Computed values

formula & space group & system & theory & remark & result \\
\hline
MgZnC & P4/nmm & 1/1 superlattice & DFT (PBEsol) & - & optical absorption threshold at 10 per micron 2.347 eV; spectral reflectance at 589 nm 32.93 %; index of refraction at 589 nm 3.657; extinction coefficient k at 589 nm 0.350; index of refraction at 193 nm 2.054; extinction coefficient k at 193 nm 2.799 \\
Co2AsTe2 & - & sheet, two layers, parallel, Te over Co & r2SCAN+rVV10 & - & work function φ 4.8 eV \\
UAuSn & P63/mmc & - & rVV10 & doubtful: it includes the strain energy of another functional's geometry & formation energy from the elements -0.2 eV per atom \\
rutile SnO$_{2}$ & - & - & hybrid DFT (HSE06) & - & directionally averaged hole effective mass (harmonic mean) 1.382 m₀ \\
YLuAg$_{2}$Te$_{4}$ & P-3m1 & 2/2 superlattice & DFT-LDA & doubtful: it includes the strain energy of another functional's geometry & formation energy from the elements -0.8 eV per atom \\
MgZnSe2 & Cmmm & 1 + 1 superlattice & GLLB-SC & - & directionally averaged hole effective mass (harmonic mean) 0.745 m₀ \\
TaTi & Pm-3m & 1 + 1 superlattice & MS-B86bl & - & average volume per atom 17 Å^3/atom \\
ordered Cs$_{0.5}$Rb$_{0.5}$HTe & Pm & 1/1 superlattice & DFT-LDA & - & effective mass of electrons 0.30 m₀ \\
Li$_{4}$CaPbP$_{2}$H$_{2}$ & Amm2 & 1/1 superlattice & DFT (r2SCAN) & - & density 3.575 g/cc; nearest-neighbor distance averaged over all atoms 2.139 Å; lattice parameter a 7.345 Å; length of lattice vector b 3.950 Å; c lattice constant 10.86 Å; mean separation ⟨d⟩ between lead and its 17 closest neighbors 3.244 Å \\
1T-HfS$_{2}$ & P-3m1 & - & rVV10 & - & effective mass of electrons 0.62 m₀ \\
K$_{6}$OSe$_{2}$ & P-3m1 & - & DFT (r2SCAN) & - & effective mass of electrons 0.34 m₀ \\
SnWO$_{4}$ & I4$_{1}$md & - & DFT (r2SCAN) & - & density 8.389 g/cc; nearest-neighbor distance averaged over all atoms 2.010 Å; lattice parameter a 6.670 Å; c lattice constant 6.523 Å; mean separation ⟨d⟩ between tungsten and its 6 closest neighbors 2.008 Å \\
full-Heusler Fe$_{2}$TiGe & - & - & RPA@r2SCAN & - & formation energy from the elements -0.4 eV per atom \\
CuAgAlFeS4 & I-4 & 1 + 1 superlattice & SevenNet-l3i5 (machine-learned potential) & not the ground state & average volume per atom 20 Å^3/atom \\
SiGeS2Se2 & C2/m & 2 + 2 superlattice & rev-vdW-DF2 & - & average volume per atom 27 Å^3/atom \\
FeIr$_{4}$ZnGa$_{2}$ & P4/mmm & - & DFT (PBEsol) & - & total magnetic moment per atom 0.5 μ_B/atom \\